DFT results

According to DFT-PBEsol, Ni36Al24C40 (amorphous) (melt-quenched) (remark: some light atoms bonded to each other; not fully relaxed; a learned potential made the glass) has a separation of the closest pair of Al atoms of 2.59 Å, a closest Al···Ni contact of 2.24 Å, a closest Al···C contact of 1.95 Å, a separation of the closest pair of Ni atoms of 2.33 Å, a closest Ni···C contact of 1.77 Å and a separation of the closest pair of C atoms of 1.27 Å.